DFT results

CHC on the (211) surface of iridium precovered with 5.5 oxygen atoms per nm², surface cell area 1.09 nm² / optB88-vdW//rev-vdW-DF2 (remark: the same calculation in rev-vdW-DF2 missed its lab check on clean surfaces) / ΔE_f [CH₄(g)/H₂(g) reference]: 2.06 eV / adsorption energy penalty vs. the clean surface (positive = weaker binding): 0.42 eV
orthorhombic Mo₂Ni₆P₃ (Pmmn), r2SCAN cell and atomic positions, with b > c > a / LAK / Fermi velocity averaged over the Fermi surface: 1.86 ×10⁵ m/s
decomposition of surface-bound CH₃CH₂CH₂CH₃ to surface-bound CH₃CH₂CH₂CH₂ and hydrogen adatom on Co(0001) / harmonic transition-state theory on RPBE//rev-vdW-DF2 (remark: the reactant is unbound in this method, so this means little) / log10 of the forward rate constant in s⁻¹ at 200 °C: 0.8 / log10 of the forward rate constant in s⁻¹ at 300 °C: 2.7 / log10 of the forward rate constant in s⁻¹ at 400 °C: 4.1
fluorinated (-111) surface of monoclinic HfO₂ with 18.3 F atoms per nm², reaction HfBr3* + F* + HBr(g) → HfBr4* + HF(g) at a top Hf atom (originally bonded to already come out onto the surface, 6.3 Å from its site, and has 6 F), reconstructed surface, 1.31 nm² cell / rev-vdW-DF2//r²SCAN+rVV10 (remark: not checked against measurements; a state may be metastable; the surface has many rebuilt forms, and lower ones may exist; the surface is metastable, as it has a lower form) / ΔE of ligand uptake: 0.52 eV
amorphous In-Ga-Zn oxide (In:Ga:Zn = 2:2:1), defect-free, quenched sample 2 / LAK ΔSCF on r²SCAN geometries (remark: such values missed their lab check; a learned potential made the glass) / avg. O 1s − In 3d BE separation shift (sample minus In₂O₃ crystal): 0.11 eV / change in mean [BE(O 1s) − BE(Ga 2p)] vs. crystalline β-Ga₂O₃: -0.27 eV / avg. O 1s − Zn 2p BE separation shift (sample minus ZnO crystal): -0.17 eV
fluorine substituting for oxygen in amorphous InGaZnO₄ with a low density of 4.75 g/cm³, fluorine incorporated as fluoride, bridging gallium (1.89 Å) and indium (2.24 Å), defect charge +1 / r2SCAN (remark: a learned potential made the glass) / highest defect-mode frequency in the harmonic, fixed-host approximation: 436 cm⁻¹ / Bader charge on that F atom: -0.80 e
gas-phase reaction MoCl5(NHtBu) → MoCl5 + NHtBu / a collision-limit estimate on CCSD(T)//PBE0-D3(BJ) (remark: not checked against measurements) / upper-limit estimate of log10(k_∞ / s⁻¹) at T = 200 °C: 2.4 / upper-limit estimate of log10(k_∞ / s⁻¹) at T = 300 °C: 5.5 / upper-limit estimate of log10(k_∞ / s⁻¹) at T = 400 °C: 7.6
clean Si(001)-2×1, with one Sn atom in the nearest like top site that isn't bonded to the site, reaction PH3(g) → PH2* + H* (dissociative adsorption) at the two atoms of one dimer (bare Si and bare Si), 2.36 nm² cell / HSE06-D3(BJ)//r²SCAN+rVV10 (remark: r2SCAN+rVV10 missed its lab check on barriers) / E_TS − E(separated reactants): -0.59 eV / activation energy of the reverse reaction: 1.79 eV
Si(111) capped by a monolayer of H, one on each topmost Si, etch step (*Si)Si(OH)3 + H2O(g) → *SiH + Si(OH)4(g) (H2O breaking the last Si-Si back bond), 1.15 nm² surface cell / transition-state theory on HSE06-D3(BJ)//r²SCAN+rVV10 (remark: r2SCAN+rVV10 missed its lab check on barriers; the reference surface relaxed to a lower form) / lg(r/s⁻¹) per free surface site at 25 °C, starting from the gas at a pressure of 1 Torr: -14.5 / lg(r/s⁻¹) per free surface site at 250 °C, starting from the gas at a pressure of 1 Torr: -7.5 / lg(r/s⁻¹) per free surface site at 600 °C, starting from the gas at a pressure of 1 Torr: -3.7 / log10 of the rate constant (s⁻¹) from the adsorbed state at 25 °C: -10.6 / log10 of the rate constant (s⁻¹) from the adsorbed state at 250 °C: -0.8 / log10 of the rate constant (s⁻¹) from the adsorbed state at 600 °C: 4.4
tetragonal Ti₂N (P4₂/mnm), Ni in an interstitial position (Niᵢ) / optB86b-vdW on r²SCAN geometries (remark: not checked against measurements) / dissolution energy of Ni, referenced to bulk Ni: 2.29 eV
C diffusion along the Σ3(112)[1-10] symmetric tilt GB in bcc W / PBEsol (remark: the same calculation in r2SCAN missed its lab check) / diffusion barrier of interstitial C along [1-10]: 2.48 eV / diffusion barrier of interstitial C along [11-1]: 2.71 eV
indium zinc oxide (amorphous, 1 In per 5 Zn), O atom (of those within 4 Å) whose 1s level changes most at interstitial H (charge -1) / LAK on r²SCAN geometries (remark: such values missed their lab check; a learned potential made the glass; most sites probably have a lower form) / ¹⁷O NMR quadrupolar coupling magnitude abs(C_Q), averaged over 8 sites: 2.82 MHz / smallest absolute ¹⁷O quadrupole coupling constant C_Q among 8 sites: 1.81 MHz / maximum absolute nuclear quadrupole coupling constant C_Q of oxygen-17 among 8 sites: 5.13 MHz / ¹⁷O NQCC (C_Q) magnitude scatter (1σ, N = 8 sites): 1.06 MHz
bare Ru(0001) versus methylated amorphous SiO2 (a model of SiOCH), with 2.8 Si-CH3 and 1.4 OH per nm², initial uptake of tricarbonyl(1,3-cyclohexadiene)ruthenium after the inhibitor (dimethylamino)trimethylsilane (100 Pa; a full layer wherever it stays), precursor at 10 Pa / transition-state theory on rev-vdW-DF2//r²SCAN+rVV10 (no better than guessing on published processes) (remark: this method missed its lab check on sticking probabilities; first steps on ideal surfaces, not a film's selectivity; one patch of a glass that a learned potential made; the limits are for a further step that takes 1 s or no time; the slab may have a lower form; this approach missed its lab check on selectivity; uptake on Ru(0001) is rough; uptake on SiOCH may be too low) / lower estimate of log10 of the relative uptake rate, Ru(0001) vs. SiOCH, at T = 150 °C: 16.1 / lower estimate of log10 of the relative uptake rate, Ru(0001) vs. SiOCH, at T = 250 °C: 12.9 / lower estimate of log10 of the relative uptake rate, Ru(0001) vs. SiOCH, at T = 350 °C: 10.7 / upper limit of the common logarithm of the uptake rate on Ru(0001) divided by that on SiOCH, 150 °C: 43.5 / upper limit of the common logarithm of the uptake rate on Ru(0001) divided by that on SiOCH, 250 °C: 35.3 / upper limit of the common logarithm of the uptake rate on Ru(0001) divided by that on SiOCH, 350 °C: 29.7
layered hexagonal (held flat) Ga0.75Sc0.25N with Y on 2.08% of the cation sites, stress-free, one quasi-random Ga35Sc12YN48 cell / HSE06 on r²SCAN+rVV10 geometries (remark: not checked against measurements) / E − E_wz: 265.7 meV per formula unit
SiCl₂* → SiCl* + Cl* step on ruthenium/silicon-terminated CsCl-type RuSi(110) / RPBE//rev-vdW-DF2 / E_TS − E_IS, with the adsorbed reactant as initial state: 0.65 eV / E_TS − E(gas-phase reactant): -1.16 eV
sinoite (Si₂N₂O), B-H pair (B_Si–Hᵢ), charge 0, atom: O with 1 H at 0.96 Å and 1 Si at 1.64 Å, 1.0 Å from the defect / r²SCAN ΔSCF (remark: such values missed their lab check) / E_B(O 1s) − E_B(O 1s, perfect crystal): 0.54 eV / initial-state contribution to the O 1s core-level shift relative to the perfect crystal: 0.22 eV / ΔE_B(O 1s) due to final-state effects (vs. the pristine host): 0.32 eV
monoclinic ordered Ga₀.₁₂₅Al₀.₈₇₅N (Cm), As incorporated on the Ga sublattice (As_Ga), atomically ordered alloy / r²SCAN with HSE06 band edges (remark: the host's gap may be too narrow) / (+2/0) charge transition level above the VBM: 3.25 eV / (+2/0) charge transition level below the CBM: 1.98 eV
the gas-phase reaction Hf(tBu)4 → HfH(tBu)3 + Me2C=CH2 / r²SCAN-D4//PBE0-D3(BJ) (remark: not checked against measurements) / ΔH_rxn at 298 K: 92.3 kJ mol⁻¹
amorphous mixed oxide of indium, gallium and zinc in the atomic proportions 1:1:4, O atom (bonded to 1 Ga and 3 Zn; 2.62 Å from the defect) at an O vacancy (charge 0; the missing O was bonded to 1 Ga and 3 Zn; nearest metals Zn at 1.5 Å, Ga at 1.6 Å, Zn at 2.2 Å, Zn at 2.6 Å and Zn at 2.8 Å) / LAK on r²SCAN geometries (remark: such values missed their lab check; a learned potential made the glass; includes a lasting rearrangement of the glass) / ¹⁷O QCC (C_Q): -3.56 MHz
tetragonal ordered Ge₀.₂₅Si₀.₇₅ (P-4m2), W incorporated on the Si sublattice (W_Si), ordered alloy, Wyckoff 1c, site coordination 4 Si, d_avg = 2.36 Å, all Δμ = 0 vs. the pure elements / HSE06 (remark: a hybrid suits this metal reservoir poorly; not checked against measurements) / defect formation energy with E_F halfway between the VBM and CBM: 3.73 eV / energetically most favorable charge state, Fermi level halfway between VBM and CBM: 0.00 e / formation energy E_f of the defect with charge 0 for a Fermi level at the top of the valence band: 3.73 eV / formation energy E_f of the defect with charge -1 for a Fermi level at the top of the valence band: 4.58 eV
tetragonal Ca₅Hg₃ (I4/mcm), after r2SCAN structural relaxation / r2SCAN / ρλ along the a axis at constant λ: 24.6 ×10⁻¹⁶ Ω m² / resistivity–mean free path product for transport along c, constant-λ approximation: 18.3 ×10⁻¹⁶ Ω m² / ρ_0λ from the directionally averaged conductivity in the constant-mean-free-path approximation: 22.1 ×10⁻¹⁶ Ω m²
Pt(MeCp)Me3 adsorbed on fluorinated monoclinic HfO2(-111), with 18.3 F per nm², non-dissociative adsorption, θ = 0.76 nm⁻² / r²SCAN+rVV10 (remark: the surface is metastable, as it has a lower form; a bond of the surface opens) / Q_Bader(adsorbate), net: 0.11 e / vacuum energy level shift on adsorption: -0.48 eV
decomposition of surface-bound MoO₂F₂ to surface-bound MoOF₂ and oxygen adatom on Mo(321) / harmonic transition-state theory on optB88-vdW//rev-vdW-DF2 (remark: the same calculation in rev-vdW-DF2 missed its lab check on barriers; it probably has a faster way to split) / log10 of the forward rate constant in s⁻¹ at 200 °C: 9.3 / log10 of the forward rate constant in s⁻¹ at 300 °C: 9.9 / log10 of the forward rate constant in s⁻¹ at 400 °C: 10.4 / log10 k_b (s⁻¹ per site, unit coverages) at 300 °C: 6.9 / log10 of the reaction probability per incident gas molecule at 300 °C: 0.0
monoclinic CuAl (C2/m), W incorporated on the Cu sublattice (W_Cu), Cu site, Wyckoff position 4i, nearest neighbor Al at 2.49 Å, β = 125° / RPBE (remark: not checked against measurements) / relative formation energy of W (most stable site = 0) under extreme Cu-rich conditions, at which a native defect forms at no energy cost: 0.00 eV / relative formation energy of W (most stable site = 0) under extreme Al-rich conditions, at which a native defect forms at no energy cost: 0.00 eV / defect formation energy relative to the lowest-energy W site, with chemical potentials halfway between their extremes: 0.00 eV
Al substituting for Cu at the metastable form of the coincidence interface of Al-terminated θ-CuAl2(001) with N-terminated WC-type TaN(0001), substituting for Cu 2.7 Å from the interface plane, one antisite atom per 1.08 nm², matched at 3:15 surface cells, rotated by 15°, TaN strained by 0.1% and -3.7% / r2SCAN (remark: not checked against measurements; an idealized interface, with no sites tried inside the TaN; the clean interface may be only metastable; a lower structure may exist) / bulk-to-segregation-site energy difference for the solute, substitutional in bulk CuAl₂ as reference (negative = exothermic segregation): -0.59 eV
SiCO glass without hydrogen (carbon content 9 at.%, represented by Si₄₂C₁₀O₆₄), one CO2 molecule, most favorable site in one cell, center to nearest glass atom 2.9 Å before insertion, shortest contact after insertion 2.90 Å for C–O, no thermal motion / r²SCAN+rVV10 (remark: the glass is a bond-switching model; for the intact gas, which may also react with the glass) / highest harmonic normal-mode frequency of the gas species with the glass network fixed: 2410 cm⁻¹ / rigid-host harmonic frequency ω of guest mode 2 (in descending order of frequency): 1350 cm⁻¹ / harmonic wavenumber ν̃ of the 3rd highest guest mode in a rigid glass matrix: 640 cm⁻¹ / 4th highest guest harmonic frequency in the frozen-host approximation: 640 cm⁻¹ / 5th highest guest harmonic frequency in the frozen-host approximation: 100 cm⁻¹ / 6th highest guest harmonic frequency in the frozen-host approximation: 80 cm⁻¹
amorphous MoO₃ with 4.1 OH/nm² (model of the native oxide on Mo), reaction O-H* + Ru(acac)3 → O-Ru(acac)2* + Hacac (Ru(acac)3 = tris(acetylacetonato)ruthenium), A = 1.46 nm², P = 10 Pa / transition-state theory on HSE06-D3(BJ)//r²SCAN+rVV10 (remark: r2SCAN+rVV10 missed its lab check on sticking probabilities; an electron probably moves on adsorption; an upper limit; from a constrained structure, not a true saddle; one patch of a glass that a learned potential made; the adsorbed molecule is an ion; with estimated vibrations) / Arrhenius parameter E_a for the rate constant from the adsorbed state at 250 °C: 1.41 eV / log10 of the surface reaction rate constant relative to the adsorbed state, k in s⁻¹, T = 250 °C: -3.1
the reaction RuCp2* → Ru(cyclo[CCHCHCHCH])(Cp)* + H* on Ru(0001) / r²SCAN+rVV10//rev-vdW-DF2 (remark: the same calculation in rev-vdW-DF2 missed its lab check) / E_TS − E_IS, with the adsorbed reactant as initial state: 0.28 eV / E_TS − E(gas-phase reactant): -1.18 eV
gas-phase dissociative electron attachment e⁻ + Si(NMe2)(OEt) → Si(NMe2)⁻ + OEt / CCSD(T)//ωB97X-D3(BJ) (remark: not checked against measurements; a ground state's spin is unsure; a structure keeps a stray imaginary mode) / E_th (thermochemical, 0 K): 4.48 eV
CeMg2Si2-type BaPd₂As₂, after r2SCAN structural relaxation / LAK / Fermi velocity averaged over the Fermi surface: 8.27 ×10⁵ m/s
Si₀.₅Ge₀.₅(100)-(2×1) slab with one Cl adsorbed on each atom of the surface dimers, SiH4 adsorbed, 1.22 nm² supercell / optB88-vdW//r²SCAN+rVV10 (remark: not checked against measurements; one random arrangement of the alloy) / molecular adsorption energy (negative if bound): -0.19 eV
Pt(111), with a quarter layer of O in fcc hollows (2×2), etch step HF(g) → F (on 1 Pt) + H (on 1 O) (HF splitting its H-F bond, starting over Pt and O), 1.07 nm² surface cell / r²SCAN+rVV10 (remark: its electronic state is in doubt) / ZPE correction to the activation energy from the adsorbed state: -0.04 eV / zero-point correction to the apparent activation barrier, measured from the separated reactants: 0.02 eV / ZPE correction to E_ads before reaction: 0.06 eV / reaction ZPE change, ΔZPE_rxn (product minus separated reactants): 0.09 eV